Computed values

formula, symmetry, theory, result, experiment
FeTaTe₃, "P2₁/m, No. 11", HSE06, calculated E_g^dir 0.47 eV, -
NbO(AsO₄), "P4/n, No. 85", HSE06, calculated E_g^dir 5.07 eV; calculated band-gap energy (incl. SOC) 4.84 eV, -
CrP₂O₇, "P2₁, No. 4", r²SCAN+U, calculated E_g^dir 0.70 eV, -
ZnBe2Se3, Cc, HSE06, calculated E_g^dir 3.83 eV; calculated band-gap energy (incl. SOC) 3.40 eV, -
spinel magnesium orthogermanate, -, PBE0, calculated E_g^dir 5.99 eV; calculated band-gap energy (incl. SOC) 5.98 eV; calculated density 4.39 g/cm³; formation energy ΔE_cp relative to the most competing phases -15 meV per atom, "density 4.389 g/cm³ (spinel, single crystal, 298 K); Mg2GeO4 (spinel, Fd-3m): optical gap 5.1 eV (film, spectroscopic ellipsometry)"
rubidium tetrafluoroferrate(III), "P4/mmm, No. 123", r²SCAN+U, calculated E_g^dir 3.62 eV; calculated band-gap energy (incl. SOC) 3.59 eV, -
Cu2ZnIn2S5, C2221, HSE06, calculated E_g^dir 1.48 eV; calculated band-gap energy (incl. SOC) 1.48 eV, -
lead zirconate, "Amm2, No. 38", HSE06, calculated E_g^dir 4.01 eV; calculated band-gap energy (incl. SOC) 3.43 eV; calculated density 7.88 g/cm³; formation energy ΔE_cp relative to the most competing phases 49 meV per atom, PbZrO3 (Pbam): density 8.3 g/cm³